Calculations on orthorhombic Cl₃CsLi₂ [No. 63] with DFT-HSE06 yield a calculated widest gap near the Fermi level of 6.946 eV and a calculated gap between filled and empty levels of 6.946 eV.
With PBE0@PBE, we obtain for hexagonal FH₂La [No. 191] a calculated widest gap near the Fermi level of 3.932 eV and a calculated gap between filled and empty levels of 3.932 eV.
Calculations on a neutral O-site vacancy (next to 1 Cd and 3 In) in cubic CdIn₄O₈Zn [No. 216] (calculated in a cell of 28 atoms) with PBE0@PBE yield a calculated widest gap near the Fermi level of 1.788 eV and a calculated gap between filled and empty levels of 1.788 eV.
Calculations on InGaS2 [P-6m2] with PBE+D3(BJ) yield a calculated widest gap near the Fermi level of 1.031 eV and a calculated gap between filled and empty levels of 1.031 eV.
With HSE06+D3(BJ), we obtain for a neutral Te-site vacancy (site 1 of 3) in a sheet of Bi₄SeTe₅ (calculated in a cell of 20 atoms) a calculated widest gap near the Fermi level of 0.770 eV and a calculated gap between filled and empty levels of 0.770 eV.
With DFT-PBE, we obtain for a neutral O-site vacancy (next to 1 W) in α-tungsten trioxide [No. 129] (calculated in a cell of 32 atoms) (remark: doubtful: the moment doesn't fit the electron count, so bands are partly filled on this k-mesh) a calculated widest gap near the Fermi level of 0.774 eV and a calculated gap between filled and empty levels of 0.000 eV. Measurements on undoped WO3 (phase not stated) find a band gap of 2.8 eV (indirect, approximate).
Calculations on a Rb-on-Cs substitution in monoclinic Cl₄CsK₃ [No. 12] (1 out of 4) with HSE06@PBE yield a calculated widest gap near the Fermi level of 6.229 eV and a calculated gap between filled and empty levels of 6.229 eV.
Calculations on a Zn-on-Li substitution in orthorhombic lithium selenide (Li₂Se) [No. 71] (6.25% Zn-doped, under +0.5% (110) epitaxial strain) with r2SCAN+D3(BJ) yield a calculated widest gap near the Fermi level of 2.538 eV and a calculated gap between filled and empty levels of 0.000 eV.
With r2SCAN+rVV10, we obtain for a neutral S-site vacancy (site 2 of 2) in trigonal Cd₃S₂Se [No. 156] (calculated in a cell of 24 atoms) a calculated widest gap near the Fermi level of 1.296 eV and a calculated gap between filled and empty levels of 1.296 eV.
Calculations on rhombohedral PtS₇SeSn₃ [No. 160] with DFT-HSE06 yield a calculated widest gap near the Fermi level of 1.638 eV and a calculated gap between filled and empty levels of 1.638 eV.
Calculations on P substituting for C (next to 1 Si and 3 Ti) in TiSiC2 [P3m1] (under -1.5% of biaxial strain in the (0001) plane (on the ordered crystal's own axes), 1 in 16) with B3LYP yield a calculated widest gap near the Fermi level of 1.198 eV and a calculated gap between filled and empty levels of 0.000 eV.
Calculations on a Ga-on-Be substitution in tetragonal beryllium oxide (BeO) [No. 136] (1 out of 16) with DFT-PBEsol yield a calculated widest gap near the Fermi level of 4.588 eV and a calculated gap between filled and empty levels of 0.000 eV. When undoped BeO (P63mc) is measured, the band gap is 10.59 eV (ground-state structure, not zinc-blende).
With DFT-PBE, we obtain for beta-Si3N4 [P63/m] a calculated widest gap near the Fermi level of 4.220 eV and a calculated gap between filled and empty levels of 4.220 eV. When Si3N4 (amorphous) is measured, the band gap is 5.0 eV (approximate value).
Calculations on trigonal S₇SeW₄ [No. 156] with HSEsol yield a calculated widest gap near the Fermi level of 1.252 eV and a calculated gap between filled and empty levels of 1.252 eV.
Calculations on a neutral Al-site vacancy (3-fold site) in monoclinic Al₂CS [No. 8] (biaxial ε∥ = -1.6%, (112̄0) plane in the ordered lattice's basis, cell size 32 atoms) with DFT (LDA) yield a calculated widest gap near the Fermi level of 0.935 eV and a calculated gap between filled and empty levels of 0.053 eV.
Calculations on trigonal MoSe₂Te₂W [No. 156] with LAK yield a calculated widest gap near the Fermi level of 0.748 eV and a calculated gap between filled and empty levels of 0.748 eV.